Computed values

| Compound | Symmetry | Method | Result | measured |
|---|---|---|---|---|
| layered perovskite Sr2VO4 | - | r2SCAN+U+rVV10 | density 5.19 g/cm³; energy above competing phases -18 meV/atom | - |
| tetragonal Rb2MnCl2F4 | I4/mmm, No. 139 | r2SCAN+U | density 3.44 g/cm³; energy above competing phases 23 meV/atom | - |
| hexagonal LiSc2Al3 | P63/mmc, No. 194 | DFT-PBE | density 2.71 g/cm³; energy above competing phases 16 meV/atom; cohesive energy 3.73 eV/atom; states at Fermi level 0.62 per eV per atom | - |
| monoclinic CaPb2TeO6 | P21/c, No. 14 | DFT-r2SCAN | density 7.90 g/cm³; energy above competing phases 10 meV/atom; cohesive energy 4.42 eV/atom | CaPb2TeO6 (monoclinic): density 7.888 g/cm³ (X-ray density) |